Calculated properties

Q: What does binary-encounter-Bethe (BEB) theory on G0W0 levels//ωB97X-D3(BJ) give for gaseous SiF(OH)2 (name: fluorodihydroxosilicon) (remark: not checked against measurements)?
A: The electron energy at the peak of the ionization cross section is 92 eV.